First-principles data

## trigonal SbTe in P-3m1
r2SCAN+rVV10 results
calculated density: 6.39 g cm⁻³
E_hull (compound itself excluded from the hull): 2 meV/atom
cohesive energy (E_coh): 2.76 eV per atom
electronic DOS g(EF): 0.02 per eV per atom

## monoclinic As2S5 in P2_1/c
r2SCAN+rVV10 results
calculated density: 2.94 g cm⁻³
E_hull (compound itself excluded from the hull): 66 meV/atom
cohesive energy (E_coh): 3.13 eV per atom

## cubic Er3Pd8Sb4 in Fm-3m
r²SCAN results
calculated density: 10.79 g cm⁻³
E_hull (compound itself excluded from the hull): 38 meV/atom
electronic DOS g(EF): 0.56 per eV per atom

## orthorhombic HoNi2B in Pnma
r2SCAN+rVV10 results
calculated density: 9.82 g cm⁻³
E_hull (compound itself excluded from the hull): 147 meV/atom
electronic DOS g(EF): 0.65 per eV per atom